Simulation summary

monoclinic Ba$_{2}$SrPd$_{9}$ in C2/m, neutral $\mathrm{V_{Ba}}$ defect, 36-atom cell, from the pure elements by hybrid DFT (HSE06) (remark: doubtful: it includes the strain energy of another functional's geometry) -> E$_{f}$ 3.09 eV
tetragonal Ir$_{3}$Ni in P4/mmm by hybrid DFT (HSE06) -> calculated band gap E$_{g}$ 0.00 eV
Nb3N2 in R-3c, (0001) surface, 10.3 Å film by LDA (VWN) (remark: doubtful: it includes the strain energy of another functional's geometry) -> surface energy 2.90 J/m²
monoclinic AgPd$_{3}$Zn$_{2}$Si$_{4}$ in C2 by DFT (PBEsol) -> atomic volume 16.2 Å3/atom
tetragonal YIrPtSi$_{2}$ in P4/nmm, (100) surface, 4.1 Å film by HSE12 -> electron work function 4.42 eV
triclinic CdHg$_{2}$SeO$_{6}$ in P$\bar{1}$, (100) surface, 11.9 Å film by DFT (PBEsol) -> ionization energy 6.93 eV
hexagonal UReB$_{3}$ in P6$_{3}$/mmc, $\mathrm{Zr_{U}}$ defect, 1 in 12 by optB88-vdW -> density of states within about 0.4 eV of the Fermi energy 0.711 states/eV per atom
rhombohedral Co$_{3}$Zn in R$\bar{3}$m, (11$\bar{2}$0) surface, 3.8 Å film by PBEsol+DMFT -> calculated band gap E$_{g}$ 0.00 eV
rhombohedral MgCoO$_{3}$ in R$\bar{3}$, (0001) surface, 9.0 Å film by WC (remark: doubtful: it includes the strain energy of another functional's geometry) -> surface energy 0.91 J/m²
Ba2AuP in R-3m, neutral H interstitial, 28-atom cell, from the pure elements by r2SCAN+D3(BJ)-ATM (remark: doubtful) -> E$_{f}$ -0.14 eV
triclinic In$_{5}$AlPSb$_{5}$ in P1, $\mathrm{Cd_{In}}$ defect (site 2 of 5), 1 in 20 by DFT (r2SCAN) -> calculated largest energy gap near the Fermi level 0.233 eV, calculated HOMO-LUMO gap 0.000 eV
RuLaBa₂O₆ in No. 2, Y_{Ba} defect, on 1 of 6 sublattice sites by r2SCAN+rVV10 (remark: not the ground state) -> total magnetization of the cell 8 Bohr magnetons